Calculated properties

With HISS, we obtain for a near-interface V_O–H defect in the o-Hf0.5Zr0.5O2(100)/a-SiO2 stack (depth into orthorhombic Hf0.5Zr0.5O2 from interface 1: 5.9 Å) (remark: one site in one model; a metastable level in HSE06; the passivant doesn't stay bonded at the defect; its depth differs with its charge; the same calculation in HSE06 missed its lab check) a thermodynamic transition level (+2/+1) with respect to the valence band maximum of orthorhombic Hf0.5Zr0.5O2 of 1.71 eV.